Calculated properties

compound & space group & system & theory & remark & result \\
\hline
Al1 B1 N2 & R3m & +2.25% shear strain between [1-100] and [0001] & SevenNet-0 (machine-learned potential) & - & energy relative to the unstrained cell 1.278 meV/atom; shear stress 2.215 GPa \\
wurtzite AlP & P6_3mc & +1.6% biaxial strain in the (0001) plane & PET-OMat-S (machine-learned potential) & - & energy relative to the unstrained cell 6.185 meV/atom; mean in-plane stress, positive in tension 2.879 GPa \\
Hg2 Mg1 Te6 Zn3 & P3m1 & -2.4% uniaxial strain along [0001] & PET-OMAD-S+D3(BJ) (machine-learned potential) & - & energy relative to the unstrained cell 3.687 meV/atom; uniaxial stress, positive in tension -1.643 GPa \\
In1 N4 Sc2 Y1 & Pmmm & +1.5% biaxial strain in the (010) plane & TM & - & energy relative to the unstrained cell 6.102 meV/atom; mean in-plane stress, positive in tension 5.321 GPa \\
TaP & I41md & -2.4% uniaxial strain along [110] & revTPSS & - & energy relative to the unstrained cell 12.50 meV/atom; uniaxial stress, positive in tension -10.76 GPa \\
Al2 Ga1 N3 & Imm2 & +2% biaxial strain in the (001) plane, other dimensions held & PET-MAD-S 1.6+D3(BJ) (machine-learned potential) & - & energy relative to the unstrained cell 11.48 meV/atom; mean in-plane stress, positive in tension 8.316 GPa \\
S2 Te1 & R-3m & -3% biaxial strain in the (0001) plane & vdW-DF3-opt2 & - & energy relative to the unstrained cell 15.91 meV/atom; mean in-plane stress, positive in tension -3.579 GPa \\
As2 Bi6 La3 Sb1 & C2/m & +0.5% biaxial strain in the (010) plane & PET-OMat-S (machine-learned potential) & doubtful: it relaxed to a cell whose proportions differ from the given one's by over 8% & energy relative to the unstrained cell 0.559 meV/atom; mean in-plane stress, positive in tension 0.577 GPa \\
Br5 Cs2 I1 Zr1 & I4mm & -0.8% biaxial strain in the (100) plane & rev-vdW-DF2 & - & energy relative to the unstrained cell 0.418 meV/atom; mean in-plane stress, positive in tension -0.228 GPa \\
O2 Rb1 Sc1 & P6_3/mmc & -2% uniaxial strain along [1-100] & PET-OMAD-S (machine-learned potential) & - & energy relative to the unstrained cell 3.483 meV/atom; uniaxial stress, positive in tension -3.925 GPa \\
I1 K1 O6 Sr2 & R-3 & +0.75% biaxial strain in the (11-20) plane & SevenNet-l3i5 (machine-learned potential) & - & energy relative to the unstrained cell 0.484 meV/atom; mean in-plane stress, positive in tension 0.640 GPa \\
In1 S3 Sb1 & Cmc2_1 & +2.4% uniaxial strain along [010] & r2SCAN+D3(BJ) & - & energy relative to the unstrained cell 1.378 meV/atom; uniaxial stress, positive in tension 0.718 GPa \\